- rutile TiO2 [P42/mnm], Tc on Ti's site, charge -1, spin 1, about D2h symmetry, nucleus: Ti with 6 O at 1.92 to 1.98 Å, 3.6 Å from the atom with the most spin, mean of 4 alike: DD-PBE0 on HSE06 geometries (remark: hardly checked against measurements for such a metal; much of the isotropic part may be the PAW potential's error; the orbital term is left out, and may be large) isotropic ⁴⁷Ti hyperfine coupling a 0.32 MHz